{"compound": "ZrTa3O6", "space_group": "R-3", "method": "r2SCAN", "density [g/cm^3]": 8.666, "avg. NN distance rNN [Å]": 2.051, "lattice constant a [Å]": 8.160, "cell parameter along the c axis [Å]": 14.55, "mean bond length at the Ta site for 5-fold coordination [Å]": 2.139}
{"compound": "TiN", "space_group": "P63/mmc", "method": "r2SCAN+SOC", "electronic density of states near the Fermi level (within about 0.2 eV) [states/eV per atom]": 0.484, "energy relative to the rock-salt phase [meV atom⁻¹]": 112.7}
{"compound": "CdSnO3", "space_group": "R-3c", "method": "optB86b-vdW", "remark": "doubtful: it includes the strain energy of another functional's geometry", "E_f [eV per atom]": -1.62}
{"compound": "MoSSe", "space_group": "Cm", "system": "+0.75% equibiaxial strain in (100)", "method": "HSE06+D3(BJ)", "frequency of the lowest Γ-point optical mode (negative values denote imaginary frequencies) [cm-1]": 127.5}